{"compound": "Rb2Ac3AsS4", "space_group": "R-3m", "method": "r²SCAN+rVV10", "weight loss as sulfur in the first decomposition step [%]": 1.5}
{"compound": "ordered ThSe0.5S1.5", "space_group": "Pmc21, no. 26", "system": "species: S, start: crystal", "method": "r2SCAN", "weight loss as sulfur in the first decomposition step [%]": 1.5}
{"compound": "ordered In0.75Ga0.25S", "space_group": "P21/m, no. 11", "method": "r2SCAN", "weight loss as sulfur in the first decomposition step [%]": 17.7}
{"compound": "KLa2GaS5", "space_group": "I4/mcm", "method": "r²SCAN+rVV10", "weight loss as sulfur in the first decomposition step [%]": 3.5}
{"compound": "LiLa5S8", "space_group": "I-4", "method": "r2SCAN", "weight loss as sulfur in the first decomposition step [%]": 6.7}
{"compound": "HfPS2", "space_group": "P-3m1, no. 164", "method": "r²SCAN+rVV10", "weight loss as sulfur in the first decomposition step [%]": 11.7}
{"compound": "YScS3", "space_group": "Pnma", "method": "r2SCAN", "weight loss as sulfur in the first decomposition step [%]": 3.5}